Calculated properties

crystal & case & functional & remark & result \\
\hline
reaction Al(CH₃)₂Cl* → Al(CH₃)Cl* + CH₃* on Al/Ir-terminated IrAl(110) precovered with 9.8 F per nm² & 1.02 nm² of surface per periodic cell & r2SCAN+rVV10//rev-vdW-DF2 & the same calculation in rev-vdW-DF2 missed its lab check on clean surfaces' barriers; the surface itself rearranges; the layer rearranges into a higher form than its reference, and a lower one may exist; an adsorbed state may be short-lived; it may split as it lands; the layer has a lower arrangement that the search missed; the barrier may be too high, as the path starts above the reactants' lowest state; the saddle has no imaginary mode on a rigid slab; the search may have missed a lower arrangement of the layer; may include a further rebuilding of the surface; an earlier saddle may be higher; further bonds break past the saddle & transition-state energy relative to the adsorbed reactant 0.51 eV \\
amorphous oxide of Ga and Zn in the atomic ratio 2:1 & O atom (bonded to 2 Ga and 1 Zn; 2.59 Å from the defect) at interstitial H (charge -1; as H on metal; nearest metals Ga at 1.6 Å, Ga at 2.5 Å, Ga at 2.9 Å, Ga at 3.0 Å and Ga at 3.2 Å) & r2SCAN & not checked against measurements; a learned potential made the glass; usually not the lowest form at this charge; without the cell's charged background, about 0.2 eV higher per unit of positive charge; with the core hole its sign may differ & O 1s XPS binding energy shift (initial-state approximation) referenced to the mean of all O sites in the defect-free film -0.21 eV; ΔEB(O 1s, initial state) with respect to the same site in the defect-free cell -0.63 eV \\